Crystal & Symmetry & System & Theory & Density of states within about 0.2 eV of the Fermi level [states/eV per atom] \\
\hline
(100)-oriented Hf4PtCd surface & No. 12 & 5.6 Å film & DFT (LDA) & 2.079 \\